First-principles data

compound; symmetry; case; method; result
ordered VSSe0.5Te0.5; P3m1; -; LDA; "density of states N(E) averaged over approximately EF ± 0.4 eV 0.763 states/eV per atom; spin polarisation in the vicinity of the Fermi level -11.01 %; maximum site-projected spin moment 0.734 Bohr magnetons"
TaNbS4; P2/m; -; WC; density of states N(E) averaged over approximately EF ± 0.4 eV 0.503 states/eV per atom
TiVGe2Si2; F222; -; r2SCAN; density of states N(E) averaged over approximately EF ± 0.4 eV 0.357 states/eV per atom
CoNiSi4 (cobalt nickel silicide); P4/mmm; arsenic replacing silicon, under -1% of biaxial strain in the (001) plane, 25% As; LDA; density of states N(E) averaged over approximately EF ± 0.4 eV 0.308 states/eV per atom